{"formula": "short-circuited metal-insulator-metal stack (metal: Al(111), insulator: wurtzite Ga0.67Sc0.33N(0001))", "case": "8 cation planes thick, ordered alloy with zigzag chains of the rarer cation, fcc Al strained to fit the film, single domain", "xc": "RPBE on r2SCAN+rVV10 geometries", "remark": "the same calculation in r2SCAN+rVV10 missed its lab check; an electrode reconstructed; an interface reacted; includes any change in the interface's bonding", "electron barrier with polarization pointing away from the electrode minus that with it pointing toward the electrode [eV]": -0.24}
{"formula": "short-circuited NbN(111)/Pca2_1-Hf0.5Zr0.5O2(001)/NbN(111) heterostructure with each electrode terminated by its N plane", "case": "8 cation layers, ordered alloy, rock-salt NbN strained to match the film, abrupt interfaces, single domain, polarization referenced to cubic fluorite", "xc": "PBEsol on r2SCAN+rVV10 geometries", "remark": "the same calculation in r2SCAN+rVV10 missed its lab check; an electrode reconstructed; includes any change in the interface's bonding", "electron barrier with polarization pointing away from the electrode minus that with it pointing toward the electrode [eV]": -1.28}
{"formula": "a shorted capacitor of polar (Pca21) Hf0.5Zr0.5O2 (001) between Mo(110) electrodes", "case": "8 cation planes thick, ordered alloy, bcc Mo strained to fit the film, abrupt single-domain model, polarization counted from cubic fluorite", "xc": "PBEsol with a finer k-mesh on r2SCAN+rVV10 geometries", "remark": "the same calculation in r2SCAN+rVV10 missed its lab check; includes any change in the interface's bonding", "electron barrier with polarization pointing away from the electrode minus that with it pointing toward the electrode [eV]": 0.21}
{"formula": "short-circuited TiN(111)/Pca2_1-Hf0.5Zr0.5O2(001)/TiN(111) heterostructure with each electrode terminated by its Ti plane", "case": "8 cation planes thick, ordered alloy, rock-salt TiN strained to fit the film, abrupt single-domain model, polarization counted from cubic fluorite, with 1 O removed for each outermost cation at its top interface, at the top electrode", "xc": "RPBE on r2SCAN+rVV10 geometries", "remark": "the same calculation in r2SCAN+rVV10 missed its lab check; a band edge is near the Fermi level in r2SCAN+rVV10, so carriers may spill into the film; includes any change in the interface's bonding", "electron barrier with polarization pointing away from the electrode minus that with it pointing toward the electrode [eV]": 0.81}
{"formula": "a shorted capacitor of wurtzite Al0.67Sc0.33N (0001) between Co-ended CoAl(001) electrodes", "case": "8 cation planes thick, ordered alloy with zigzag chains of the rarer cation, CsCl-type CoAl strained to fit the film, abrupt single-domain model", "xc": "LDA on r2SCAN+rVV10 geometries", "remark": "the same calculation in r2SCAN+rVV10 missed its lab check; sensitive to spin; a band edge may be pinned at the Fermi level; includes any change in the interface's bonding", "electron barrier with polarization pointing away from the electrode minus that with it pointing toward the electrode [eV]": 1.03}
{"formula": "tetragonal (P4mm) PbTiO3(001) sandwiched between RuO2-terminated SrRuO3(001) electrodes under short-circuit conditions", "case": "film: 17 cation layers, termination: PbO, biaxial strain: -2%, electrodes: SrRuO3 (cubic perovskite) strained to the film, model: abrupt single-domain", "xc": "PBEsol with a finer k-mesh on r2SCAN+rVV10 geometries", "remark": "the same calculation in r2SCAN+rVV10 missed its lab check; sensitive to spin; carriers spilled into the film in r2SCAN+rVV10, so barriers and fields reflect a pinned band edge, not the interface; includes any change in the interface's bonding", "electron barrier with polarization pointing away from the electrode minus that with it pointing toward the electrode [eV]": 1.42}
{"formula": "tetragonal (P4mm) PbTiO3(001) sandwiched between IrO2-terminated SrIrO3(001) electrodes under short-circuit conditions", "case": "PbO-terminated film of 17 cation planes, cubic perovskite SrIrO3 electrodes coherently strained to the film, sharp interfaces, monodomain", "xc": "PBEsol with a finer k-mesh on r2SCAN+rVV10 geometries", "remark": "the same calculation in r2SCAN+rVV10 missed its lab check; a band edge is near the Fermi level in r2SCAN+rVV10, so carriers may spill into the film; includes any change in the interface's bonding", "electron barrier with polarization pointing away from the electrode minus that with it pointing toward the electrode [eV]": 0.98}
{"formula": "short-circuited WN(0001)/Pca2_1-Hf0.5Zr0.5O2(111)/WN(0001) heterostructure with each electrode terminated by its N plane", "case": "6 cation layers thick, ordered alloy, NiAs-type WN strained to match the film, abrupt interfaces, single domain, polarization relative to cubic fluorite", "xc": "TASK on r2SCAN+rVV10 geometries", "remark": "the same calculation in r2SCAN+rVV10 missed its lab check; an electrode reconstructed; includes any change in the interface's bonding", "electron barrier with polarization pointing away from the electrode minus that with it pointing toward the electrode [eV]": -0.63}
{"formula": "tetragonal (P4mm) PbTiO3(001) sandwiched between short-circuited Al(001) electrodes", "case": "17 cation planes thick, ending in TiO2, fcc Al strained to fit the film, abrupt single-domain model", "xc": "TASK on r2SCAN+rVV10 geometries", "remark": "the same calculation in r2SCAN+rVV10 missed its lab check; sensitive to the k-mesh; carriers spilled into the film in r2SCAN+rVV10, so barriers and fields reflect a pinned band edge, not the interface; includes any change in the interface's bonding", "electron barrier with polarization pointing away from the electrode minus that with it pointing toward the electrode [eV]": 0.14}
{"formula": "a shorted capacitor of polar (Pca21) Hf0.5Zr0.5O2 (001) between W(110) electrodes", "case": "8 cation planes thick, ordered alloy, bcc W strained to fit the film, abrupt single-domain model, polarization counted from cubic fluorite, with Nb in place of all the outermost cations and 1/2 O added for each outermost cation at its top interface, at the top electrode", "xc": "PBEsol with a finer k-mesh on r2SCAN+rVV10 geometries", "remark": "the same calculation in r2SCAN+rVV10 missed its lab check; includes any change in the interface's bonding", "electron barrier with polarization pointing away from the electrode minus that with it pointing toward the electrode [eV]": 0.19}
{"formula": "short-circuited capacitor of tetragonal P4mm KNbO3(001) with Rh-terminated RhAl(001) electrodes", "case": "ferroelectric thickness 17 cation layers, KO terminal planes, CsCl-structure RhAl contacts strained to match the film, ideally abrupt interfaces, one domain", "xc": "PBEsol on r2SCAN+rVV10 geometries", "remark": "the same calculation in r2SCAN+rVV10 missed its lab check; the electrode is strained by up to 5.6%; carriers spilled into the film in r2SCAN+rVV10, so barriers and fields reflect a pinned band edge, not the interface; includes any change in the interface's bonding", "electron barrier with polarization pointing away from the electrode minus that with it pointing toward the electrode [eV]": 0.78}
{"formula": "tetragonal (P4mm) KNbO3(001) sandwiched between MoO2-terminated SrMoO3(001) electrodes under short-circuit conditions", "case": "KO-terminated film of 17 cation planes, cubic perovskite SrMoO3 electrodes coherently strained to the film, sharp interfaces, monodomain", "xc": "PBEsol on r2SCAN+rVV10 geometries", "remark": "the same calculation in r2SCAN+rVV10 missed its lab check; sensitive to the k-mesh; carriers spilled into the film in r2SCAN+rVV10, so barriers and fields reflect a pinned band edge, not the interface; includes any change in the interface's bonding", "electron barrier with polarization pointing away from the electrode minus that with it pointing toward the electrode [eV]": 0.41}
{"formula": "a shorted capacitor of wurtzite AlN (0001) between RuAl(110) electrodes", "case": "8 cation planes thick, CsCl-type RuAl strained to fit the film, abrupt single-domain model", "xc": "r2SCAN+rVV10", "remark": "this method missed its lab check; the electrode is strained by up to 6.2%; an electrode reconstructed; includes any change in the interface's bonding", "electron barrier with polarization pointing away from the electrode minus that with it pointing toward the electrode [eV]": -0.34, "change in electron Schottky barrier height on polarization reversal, scaled to a thick film (P away from minus toward the electrode) [eV]": -0.34, "effective interfacial screening length [angstrom]": -0.011}
{"formula": "a shorted capacitor of wurtzite Al0.67Sc0.33N (0001) between Nb(110) electrodes", "case": "8 cation planes thick, ordered alloy with zigzag chains of the rarer cation, bcc Nb strained to fit the film, abrupt single-domain model", "xc": "PBEsol with a finer k-mesh on r2SCAN+rVV10 geometries", "remark": "the same calculation in r2SCAN+rVV10 missed its lab check; the electrode is strained by up to 5.1%; includes any change in the interface's bonding", "electron barrier with polarization pointing away from the electrode minus that with it pointing toward the electrode [eV]": -0.09}
{"formula": "orthorhombic (Pca2_1) HfO2(001) ferroelectric capacitor with W(110) electrodes at zero bias", "case": "body-centred cubic W strained onto a film of 8 cation planes, atomically abrupt contacts, single-domain state, zero of polarisation at cubic fluorite", "xc": "LDA on r2SCAN+rVV10 geometries", "remark": "the same calculation in r2SCAN+rVV10 missed its lab check; includes any change in the interface's bonding", "electron barrier with polarization pointing away from the electrode minus that with it pointing toward the electrode [eV]": -0.25}
{"formula": "short-circuited WN(0001)/Pca2_1-HfO2(111)/WN(0001) heterostructure with each electrode terminated by its W plane", "case": "monodomain ferroelectric 6 cation layers thick, NiAs-phase WN strained to be commensurate with it, sharp interfaces, zero of polarization at cubic fluorite", "xc": "PBEsol with a finer k-mesh on r2SCAN+rVV10 geometries", "remark": "the same calculation in r2SCAN+rVV10 missed its lab check; the electrode is strained by up to 5.0%; includes any change in the interface's bonding", "electron barrier with polarization pointing away from the electrode minus that with it pointing toward the electrode [eV]": -0.65}
{"formula": "a shorted capacitor of polar (Pca21) ZrO2 (111) between Ru(0001) electrodes", "case": "6 cation planes thick, hcp Ru strained to fit the film, abrupt single-domain model, polarization counted from cubic fluorite", "xc": "LDA on r2SCAN+rVV10 geometries", "remark": "the same calculation in r2SCAN+rVV10 missed its lab check; includes any change in the interface's bonding", "electron barrier with polarization pointing away from the electrode minus that with it pointing toward the electrode [eV]": -0.20}
{"formula": "orthorhombic (Pca2_1) Hf0.5Zr0.5O2(111) ferroelectric capacitor with Ru(0001) electrodes at zero bias", "case": "6 cation planes thick, ordered alloy, hcp Ru strained to fit the film, abrupt single-domain model, polarization counted from cubic fluorite, with 1/2 H added for each outermost cation at its top interface, at the bottom electrode", "xc": "RPBE on r2SCAN+rVV10 geometries", "remark": "the same calculation in r2SCAN+rVV10 missed its lab check; includes any change in the interface's bonding", "electron barrier with polarization pointing away from the electrode minus that with it pointing toward the electrode [eV]": -0.17}
{"formula": "short-circuited metal-insulator-metal stack (metal: Al(111), insulator: wurtzite Al0.67Sc0.33N(0001))", "case": "MFM stack with abrupt interfaces, single-domain FE of 16 cation layers, lower-fraction cation in ordered zigzag chains, FCC aluminum strained to the FE lattice", "xc": "PBEsol with a finer k-mesh on r2SCAN+rVV10 geometries", "remark": "the same calculation in r2SCAN+rVV10 missed its lab check; an electrode reconstructed; includes any change in the interface's bonding", "electron barrier with polarization pointing away from the electrode minus that with it pointing toward the electrode [eV]": -0.18}
{"formula": "a shorted capacitor of tetragonal (P4mm) BaTiO3 (001) between TiC(001) electrodes", "case": "16 cation planes thick, ending in TiO2 below and BaO above, rock-salt TiC strained to fit the film, abrupt single-domain model, at the top electrode", "xc": "LDA on r2SCAN+rVV10 geometries", "remark": "the same calculation in r2SCAN+rVV10 missed its lab check; the electrode is strained by up to 8.2%; a band edge may be pinned at the Fermi level; sensitive to the k-mesh; carriers spilled into the film in r2SCAN+rVV10, so barriers and fields reflect a pinned band edge, not the interface; includes any change in the interface's bonding", "electron barrier with polarization pointing away from the electrode minus that with it pointing toward the electrode [eV]": -0.31}
{"formula": "short-circuited metal-insulator-metal stack (metal: Cu(111), insulator: wurtzite Al0.75Y0.25N(0001))", "case": "MFM stack with abrupt interfaces, single-domain FE of 8 cation layers, lower-fraction cation in ordered zigzag chains, FCC copper strained to the FE lattice", "xc": "r2SCAN+rVV10", "remark": "this method missed its lab check; includes any change in the interface's bonding", "electron barrier with polarization pointing away from the electrode minus that with it pointing toward the electrode [eV]": -0.11, "change in electron Schottky barrier height on polarization reversal, scaled to a thick film (P away from minus toward the electrode) [eV]": -0.11, "effective interfacial screening length [angstrom]": -0.004}
{"formula": "tetragonal (P4mm) BaTiO3(001) sandwiched between short-circuited Ir(001) electrodes", "case": "17 cation planes thick, ending in TiO2, fcc Ir strained to fit the film, abrupt single-domain model", "xc": "r2SCAN+rVV10", "remark": "this method missed its lab check; carriers spilled into the film in r2SCAN+rVV10, so barriers and fields reflect a pinned band edge, not the interface; includes any change in the interface's bonding", "electron barrier with polarization pointing away from the electrode minus that with it pointing toward the electrode [eV]": 0.70, "change in electron Schottky barrier height on polarization reversal, scaled to a thick film (P away from minus toward the electrode) [eV]": 1.11, "effective interfacial screening length [angstrom]": 0.142}
{"formula": "short-circuited metal-insulator-metal stack (metal: W(110), insulator: wurtzite GaN(0001))", "case": "8 cation planes thick, bcc W strained to fit the film, single domain", "xc": "LDA on r2SCAN+rVV10 geometries", "remark": "the same calculation in r2SCAN+rVV10 missed its lab check; an interface reacted; a band edge is near the Fermi level in r2SCAN+rVV10, so carriers may spill into the film; includes any change in the interface's bonding", "electron barrier with polarization pointing away from the electrode minus that with it pointing toward the electrode [eV]": -0.96}
{"formula": "short-circuited metal-insulator-metal stack (metal: Cu(111), insulator: wurtzite Al0.67Sc0.33N(0001))", "case": "MFM stack with abrupt interfaces, single-domain FE of 8 cation layers, lower-fraction cation in ordered zigzag chains, FCC copper strained to the FE lattice", "xc": "PBEsol on r2SCAN+rVV10 geometries", "remark": "the same calculation in r2SCAN+rVV10 missed its lab check; includes any change in the interface's bonding", "electron barrier with polarization pointing away from the electrode minus that with it pointing toward the electrode [eV]": 0.26}